Computed values

At the rev-vdW-DF2 level, an ordered monolayer of the carboxylic acid C13H23F3O2 (R-COOH → RCOO* + H*, R = 12,12,12-trifluorododecyl, H* on a surface anion) on pristine GaN(10-10) (3.04 molecules/nm², 1 per cell) shows a tail gauche bond count of 0 per cell, an average number of bonds to the surface of 2 per molecule and an average O–Ga bond length (molecule–surface) of 1.98 Å.
At the rev-vdW-DF2 level, an ordered monolayer of the phosphonic acid C6H6F9O3P (R-PO(OH)2 → RPO3H* + ½ H2, R = 1H,1H,2H,2H-perfluorohexyl) on Ta(110) (clean surface) (3.72 molecules/nm², 2 per cell) shows a tail gauche bond count of 0 per cell, an average number of bonds to the surface of 2.5 per molecule and an average O–Ta bond length (molecule–surface) of 2.16 Å.
At the rev-vdW-DF2 level, an ordered monolayer of the thiol C4H10S (R-SH → RS* + ½ H2, R = butyl) on bare ZrN(100) (3.82 molecules per nm², 2 per cell) shows a tail gauche bond count of 0 per cell, an average number of bonds to the surface of 2 per molecule and an average S–Zr bond length (molecule–surface) of 2.74 Å.
At the rev-vdW-DF2 level, an ordered monolayer of the silanetriol C12H28O3Si (O-H* + R-Si(OH)3 → O-Si(OH)2R* + H2O, R = dodecyl) on hydroxylated monoclinic ZrO2(-111) surface carrying 4.5 bridging OH per nm² (2.25 molecules/nm², 1 per cell) (remark: the silanes aren't cross-linked; protons moved, so the layer isn't quite the equation's product; includes a rearrangement of the surface) shows a tail gauche bond count of 0 per cell, an average number of bonds to the surface of 2 per molecule, an adsorbate silicon to surface oxygen bond length of 1.64 Å and an adsorbate oxygen to surface zirconium bond length of 2.21 Å.
According to rev-vdW-DF2, an ordered monolayer of the alkyne C6H10 (Si-H* + R-C≡CH → Si-CH=CHR*, R = butyl) on Si(110), with one H on each top Si atom (3.19 molecules per nm², 2 per cell) has a tail gauche bond count of 0 per cell, an average number of bonds to the surface of 1 per molecule and an average C–Si bond length (molecule–surface) of 1.87 Å.
According to rev-vdW-DF2, an ordered monolayer of the alcohol C12H26O (R-OH → RO* + H*, R = dodecyl, H* on a surface anion) on bare rutile TiO2(110) (3.49 molecules per nm², 2 per cell) (remark: sensitive to the slab's thickness; protons moved, so the layer isn't quite the equation's product) has a tail gauche bond count of 0 per cell, an average number of bonds to the surface of 1 per molecule and an average O–Ti bond length (molecule–surface) of 2.08 Å.
According to rev-vdW-DF2, an ordered monolayer of the thiol C18H38S (R-SH → RS* + ½ H2, R = octadecyl) on Al(111) (clean surface) (3.63 molecules/nm², 1 per cell) has a tail gauche bond count of 0 per cell, an average number of bonds to the surface of 2 per molecule and an average S–Al bond length (molecule–surface) of 2.45 Å.
According to rev-vdW-DF2, an ordered monolayer of the carboxylic acid C12H24O3 (R-COOH → RCOO* + ½ H2, R = 11-hydroxyundecyl) on Rh(111) (clean surface) (4.02 molecules/nm², 1 per cell) has a tail gauche bond count of 0 per cell, an average number of bonds to the surface of 2 per molecule and an average O–Rh bond length (molecule–surface) of 2.08 Å.